Compound & Symmetry & Method & Reflectance (450 nm) [%] & Reflectance (550 nm) [%] & Reflectance (633 nm) [%] & Reflectance (650 nm) [%] \\
\hline
Sr2Ir2Al & C2/c & r2SCAN & 45 & 45 & 45 & 46 \\
Ni2IrPt2 & R-3m & r2SCAN & 68 & 69 & 73 & 75 \\
SrRhAg & Imma, #74 & r2SCAN & 51 & 55 & 56 & 56 \\
Mg6RhSn2 & P-62m, #189 & r2SCAN & 60 & 61 & 65 & 64 \\
ScNbAs & Pnma, #62 & r2SCAN & 45 & 50 & 53 & 52 \\
AuZnSb2 & Cm & r2SCAN & 60 & 60 & 62 & 61 \\
CaNi5 & Imma & r2SCAN & 54 & 61 & 63 & 63 \\
Nb5W & Cmmm, #65 & r2SCAN & 57 & 56 & 57 & 57 \\